1. Ca2IrCdC (space group No. 123): vdW-DF-cx (remark: without LO-TO splitting) highest zone-center phonon 796 cm⁻¹
2. Ti2Pt2GeSi (space group R3m): SevenNet-0 (machine-learned potential) (remark: without LO-TO splitting) highest zone-center phonon 261 cm⁻¹
3. YCuGe (space group P63mc), on the lattice of YAuGe: r2SCAN meta-GGA (remark: without LO-TO splitting) highest zone-center phonon 188 cm⁻¹
4. Rb2TeBr4 (space group No. 139): DFT-LDA (remark: without LO-TO splitting) highest zone-center phonon 169 cm⁻¹
5. CsRbCaF4 (space group No. 107): GGA-PBEsol (remark: without LO-TO splitting) highest zone-center phonon 400 cm⁻¹
6. FrTl2TaO4 (space group No. 121): GGA-PBEsol (remark: without LO-TO splitting) highest zone-center phonon 810 cm⁻¹
7. LaIrAl3 (space group No. 107), fixed LaIrGa3 cell: HSE06 hybrid DFT (remark: without LO-TO splitting) highest zone-center phonon 347 cm⁻¹
8. Ge4C (space group No. 12): GGA-PBEsol (remark: without LO-TO splitting) highest zone-center phonon 646 cm⁻¹